When the (11-20) surface of TlGaPAs (space group P3m1) (10.2 Å film) is calculated with PBE (remark: doubtful: it includes the strain energy of another functional's geometry), the γ_surf is 0.2 J m⁻². We ran PBE on Br substituting for Te (next to 1 Al and 3 Cr) in CuCr4AlTe8 (space group I-4m2) (1 in 16) and found that its lattice parameter along the a axis is 8.064 Å, its c-axis length is 11.38 Å, its mean dopant-site bond length (CN = 4) is 2.887 Å and its atomic volume change ΔΩ/Ω_0 is 0.455 %.